Calculated properties

LiRuO3 (R-3c)
functional: MACE-MPA-0 (machine-learned potential)
min. optical phonon freq. at Γ (imag. as negative): -185.2 cm^-1

CaMg6Cu6 (P6/mmm), neutral Mg vacancy (14-fold site), 39-atom cell, from the pure elements
functional: r2SCAN meta-GGA
remark: doubtful
formation energy: 0.29 eV

(010)-oriented orthorhombic YGe2NbO6 surface (Amm2), 9.3 Å slab
functional: DFT (PBEsol)
valence band maximum below the vacuum level: 6.29 eV

zircon GdVO4, Cd_Gd defect, 1/6 substitution
functional: DFT (PBEsol)
total magnetic moment per cell: 34 μB
maximum local spin moment: 6.802 μB

monoclinic Eu2PtCuAl4 (Pm)
functional: r2SCAN meta-GGA
density of electronic states g(E) within roughly 0.4 eV on either side of the Fermi level: 1.751 states/eV per atom
spin polarization near the Fermi level: 75.84 %
maximum local spin moment: 6.856 μB

(010)-oriented monoclinic Fe2Pt2Pd5 surface (C2/m), 3.8 Å slab
functional: DFT (PBEsol)
remark: doubtful: the result may have an error that comes from the set-up or the analysis
maximum local spin moment: 3.286 μB

tetragonal BaAuSn3 (I4mm), In_Au defect, 1/5 substitution
functional: DFT-LDA
density of electronic states g(E) within roughly 0.4 eV on either side of the Fermi level: 0.367 states/eV per atom

Y3ZnAl2 (P4/mmm), neutral O interstitial, 24-atom cell, from the pure elements
functional: r2SCAN meta-GGA
formation energy: -5.19 eV

monoclinic HfS3 (P21/m), Zr_Hf defect, 1/12 substitution
functional: r2SCAN+D3(BJ)
calculated largest spacing between adjacent energy levels near the Fermi level: 1.442 eV
calculated E_LUMO − E_HOMO: 1.442 eV
measured: undoped HfS3 (ZrSe3 type, P21/m): optical gap = 2.8 eV (optical absorption)

cubic Rb2LaOsO6 (Fm-3m), Ba_La defect, 1/4 substitution
functional: DFT (PBEsol)
substitution energy: 2.73 eV

Ba4Ag2Ga (R-3m), Pb substituting for Ag, 1 in 8
functional: DFT (PBEsol)
density of electronic states g(E) within roughly 0.4 eV on either side of the Fermi level: 0.815 states/eV per atom

(110)-oriented orthorhombic Zr2Pt3Si4 surface (Cmce), 10.1 Å slab
functional: r2SCAN+SOC
work function: 4.56 eV

(100)-oriented tetragonal Ag5F4Br surface (I4/m), 7.8 Å slab
functional: HSE06 hybrid DFT
remark: doubtful: the cells may differ in a second way, such as a distortion that only some of them made, so their differences needn't come from the stated change
calculated electronic band gap: 2.14 eV

orthorhombic BeSiN2 (Pna21), Mg_Si defect, 1/16 substitution
functional: DFT (PBEsol)
remark: doubtful: the cell isn't fully relaxed
calculated largest spacing between adjacent energy levels near the Fermi level: 4.681 eV
calculated E_LUMO − E_HOMO: 0.000 eV

KNaZnSe2, (001) film, ~8 Å thick, indexed on the ordered crystal's axes, outermost Se replaced by O
functional: rMS-RPBEl
valence band maximum below the vacuum level: 3.76 eV

orthorhombic BiAsSe (Pnma), Sn_As defect, 1/8 substitution
functional: PBEsol+D3(BJ)
density of electronic states g(E) within roughly 0.4 eV on either side of the Fermi level: 0.199 states/eV per atom

monoclinic ordered In0.375Ga0.5Al0.125Sb (Cm), neutral V_Ga defect (site 1 of 4), supercell of 48 atoms
functional: HSE06 hybrid DFT
remark: doubtful: a hybrid seldom loses a moment, so this one has probably kept a false state from its start
calculated E_LUMO − E_HOMO: 0.000 eV
total magnetic moment per cell: 0.000 μB
maximum local spin moment: 0.000 μB

hexagonal Mg2Sc3Pd3 (P63/mcm), Ti_Sc defect, 1/12 substitution
functional: MACE-MPA-0 (machine-learned potential)
substitution energy: 0.87 eV

cinnabar-type HgSe
functional: B3PW91
calculated largest spacing between adjacent energy levels near the Fermi level: 1.525 eV
calculated E_LUMO − E_HOMO: 1.525 eV
measured: HgSe (F-43m): band gap = 0.0 eV (zero-gap material)

hexagonal Mg3Y3IrZn2 (P-62m)
functional: DFT (PBEsol)
heat of formation: -0.36 eV/atom

Fe4Ni, (10-11) film, about 8 Å thick ({733} on the underlying cubic axes), with Ru for the outermost Fe
functional: DFT (PBEsol)
density of electronic states g(E) within roughly 0.2 eV on either side of the Fermi level: 1.220 states/eV per atom
spin polarization near the Fermi level: -22.49 %
maximum local spin moment: 2.719 μB

rhombohedral Ti2TaMo2 (R-3m)
functional: LDA (VWN)
density of electronic states g(E) within roughly 0.2 eV on either side of the Fermi level: 1.180 states/eV per atom

orthorhombic Nb5Si3 (Fmmm), Bi_Si defect (site 3 of 3), 1/12 substitution
functional: DFT (PBEsol)
substitution energy: 4.29 eV

(110)-oriented cubic Na2LiCoH6 surface (Fm-3m), 7.4 Å slab
functional: DFT (PBEsol)
valence band maximum below the vacuum level: 4.30 eV

orthorhombic HfZrNb3MoN6 (Amm2)
functional: r2SCAN meta-GGA
volume per atom: 10.9 Å^3/atom

(100)-oriented tetragonal Mg2Pd surface (I4/mcm), 9.5 Å slab
functional: DFT-LDA
remark: doubtful: it includes the strain energy of another functional's geometry
surface energy γ: 1.36 J/m²

(001)-oriented orthorhombic ScHfNi surface (Pnma), 11.4 Å slab
functional: mBEEF
work function: 3.05 eV

(010)-oriented orthorhombic Fe5Ir surface (Cmmm), 13.0 Å slab
functional: HSE06 hybrid DFT
magnetic moment per atom: 2.72 μB/atom

monoclinic ordered PbSnSe0.5Te1.5 (C2/m)
functional: r2SCAN meta-GGA
unit cell dimension a: 14.93 Å
length of lattice vector b: 4.504 Å
c-axis length: 7.785 Å
crystallographic density Dx: 7.175 g/cm3
nearest-neighbor distance averaged over all atoms: 3.122 Å
conventional-cell β: 100.0 deg

Pd5Ni2 (I4/mmm), (100) surface, 6.7 Å film
functional: DFT-LDA
magnetic moment per atom: 0.37 μB/atom

(101)-oriented tetragonal Y3ScAg2 surface (P4/mmm), 10.2 Å slab
functional: DFT (PBEsol)
density of electronic states g(E) within roughly 0.2 eV on either side of the Fermi level: 1.201 states/eV per atom

(101)-oriented tetragonal CoIn2 surface (I4/mcm), 4.2 Å slab
functional: TASK
calculated electronic band gap: 0.30 eV